Computed values

Q: What does DFT-PBE give for Li8MgGe [R3m]?
A: The computed band gap E_g is 0.00 eV.

Task: estimate the DFT-HSE06 result for CdGaAlTe4 [I-4].
Answer: computed band gap E_g 1.98 eV